Simulation summary

compound	space group	system	method	remark	result
Si<sub>7</sub>P<sub>8</sub>	P2<sub>1</sub>/m	-	Boltzmann equation in the hybrid HSE06+D3	relaxed again to an a axis 14% shorter than its try's	ratio of the lattice thermal conductivity in HSE06 at 300 K in the best direction to that in the worst 48.0; share of the lattice thermal conductivity that is tunnelling between modes at 300 K by the Boltzmann equation in HSE06 0.00 %; mean width of the phonons, as a share of their frequency, in HSE06 at 300 K 0.4 %; lattice thermal conductivity in HSE06 at 300 K in the worst direction 1.46 W/(m K); mean lattice thermal conductivity at 300 K by the Boltzmann equation in HSE06 28.94 W/(m K)
CuIn<sub>2</sub>AsTe<sub>2</sub>	I-4m2	-	r²SCAN+rVV10	-	energy of formation -0.34 eV/atom
(001)-oriented CuHg<sub>2</sub>AlTe<sub>4</sub> surface	I-42m	-	r2SCAN meta-GGA	-	surface energy 0.21 J/m2
Co3Ni	P63/mmc	(0001) surface	r2SCAN meta-GGA	-	work function 4.93 eV
(210)-oriented Zn<sub>11</sub>Pb surface	I4<sub>1</sub>/amd	-	r2SCAN meta-GGA	-	work function 4.05 eV
NbSi	Cmcm	-	r2SCAN meta-GGA	-	resistivity at 300 K of a square wire 8 nm wide in r2SCAN, with any correction for spin-orbit coupling 32.6 μΩ cm; Drude lifetime of the electrons at 300 K in r2SCAN, with any correction for spin-orbit coupling 5.1 fs; phonon-limited resistivity at 77 K by Ziman's formula in r2SCAN, with any correction for spin-orbit coupling 5.65 μΩ cm; plasma energy in r2SCAN, with any correction for spin-orbit coupling 5.52 eV; rise of the phonon-limited resistivity with temperature at 300 K in r2SCAN, with any correction for spin-orbit coupling 0.361 % per K; ratio of the highest to the lowest resistivity by direction 1.70
ZnGa2SnAs4	I-42m	-	HSE06 hybrid DFT	-	computed band gap 1.03 eV
(102)-oriented NaAuGa<sub>2</sub>Te<sub>4</sub> surface	I-4	-	r²SCAN+rVV10	-	surface energy 0.34 J/m2
CaCdHf<sub>2</sub>O<sub>6</sub>	R3	-	r2SCAN meta-GGA	-	shear modulus 59 GPa; Young's modulus 156 GPa
HfNF	F-43m	temperature: 300, grain: 20	Boltzmann equation in PET-MAD, on a structure that the potential relaxed and DFT didn't	-	share of the lattice thermal conductivity that is tunnelling between modes at 300 K by the Boltzmann equation in a learned potential 8.00 %; share of the heat-carrying phonons' scattering that is by four-phonon collisions at 300 K by the Boltzmann equation in a learned potential 7.0 %; free path beyond which half of the heat is carried at 300 K by the Boltzmann equation in a learned potential 4.5 nm; lattice thermal conductivity along a at 300 K by the Boltzmann equation in a learned potential 7.65 W/(m K); lattice thermal conductivity along b at 300 K by the Boltzmann equation in a learned potential 7.65 W/(m K); lattice thermal conductivity along c at 300 K by the Boltzmann equation in a learned potential 7.65 W/(m K)
Cd<sub>2</sub>OS	I-42d	-	HSE06 hybrid DFT	-	net moment 0.00 μB/atom
Ac<sub>4</sub>Mg<sub>3</sub>Cd<sub>5</sub>Al<sub>8</sub>	P-4m2	-	r2SCAN meta-GGA	-	volume 24.6 Å³/atom